Q: What does r²SCAN give for Cu2Al2SeS3 (C2)?
A: The refractive index for light polarized at θ = 87° from z and φ = 0° from x is 2.485 and the refractive index for light polarized at θ = 3° from z and φ = 180° from x is 2.512.

Q: What does r2SCAN and r2SCAN+rVV10 give for Al3AsSe3 (#8)?
A: The refractive index for light polarized at θ = 26° from z and φ = 0° from x is 2.452 and the refractive index for light polarized at θ = 64° from z and φ = 180° from x is 2.472.

Q: What does r²SCAN give for Al3O3(PO4) (#160)?
A: The no is 1.677 and the nc is 1.667.

Q: What does r²SCAN give for 51R-silicon carbide (#160)?
A: The no is 2.561 and the nc is 2.609.
Experiment gives SiC (6H, P63mc) a refractive index of 2.68 (at 620 nm, along c, 293 K). Experiment gives SiC (hexagonal, P63mc) a refractive index of 2.648 (at 589 nm, in the basal plane, 300 K).

Task: estimate the r²SCAN result for Cu2BeSiS4 (#121).
Answer: no 2.519 and nc 2.671

Task: estimate the r²SCAN result for Mg2SeS (#122).
Answer: no 2.004